bare W(110) surface, MoCl5 adsorbed on a full inhibitor layer of CF3C2H4SH (bound by CF3C2H4SH → C3H4SF3* + ½ H2; 6.1 per nm²), less one molecule per cell,, 1.48 nm² supercell; transition-state theory on optB88-vdW//r2SCAN+rVV10 (remark: not checked against measurements; it binds more strongly between the inhibitors; the reference layer relaxed to a lower form; with estimated vibrations); log10 of the rate constant of molecular desorption in s⁻¹ (250 °C): 12.0; log10 of the rate constant of molecular desorption in s⁻¹ (400 °C): 13.1
OH-terminated amorphous HfO2 (6.7 OH nm⁻²), reaction [C5H7O2]* + Hf(MeCp)2Me2 → Me* + [C5H7O2]Hf(MeCp)2Me* (Hf(MeCp)2Me2 = dimethylbis(methylcyclopentadienyl)hafnium) at a full inhibitor layer of acetylacetone (enol) (bound by Hacac + OH* → C5H7O2* + H2O; 3.3 per nm²), less one molecule per cell,, A = 1.19 nm², P = 10 Pa; transition-state theory on rev-vdW-DF2//r2SCAN+rVV10 (remark: not checked against measurements; an unconfirmed saddle; one patch of a glass that a learned potential made; with estimated vibrations); log10 of the rate constant of the reaction from the adsorbed state in s⁻¹ (250 °C): -9.2
bare (100) face of TiN, reaction [C6H6N]* + GaMe3 → Me* + [C6H6N]GaMe2 (GaMe3 = trimethylgallium) at a full inhibitor layer of aniline (bound by aniline → C6H6N* + ½ H2; 4.5 per nm²), 1.78 nm² supercell; rev-vdW-DF2//r2SCAN+rVV10 (remark: not checked against measurements; a higher saddle may lie on the way; from a constrained structure, not a true saddle); transition-state energy (relative to the separated reactants): 2.21 eV; activation barrier (from the adsorbed state): 2.59 eV
OH-terminated amorphous SiO2 (4.1 OH nm⁻²), (ethylcyclopentadienyl)(pyrrolyl)ruthenium adsorbed on a full inhibitor layer of (dimethylamino)trimethylsilane (bound by SiMe3(NMe2) + H* → SiC3H9* + C2H7N; 2.8 per nm²), A = 1.45 nm², P = 10 Pa; transition-state theory on optB88-vdW//r2SCAN+rVV10 (remark: not checked against measurements; one patch of a glass that a learned potential made; the slab has a lower form; with estimated vibrations); log10 of the equilibrium fractional coverage by the intact molecule, ignoring reactions (250 °C): -6.7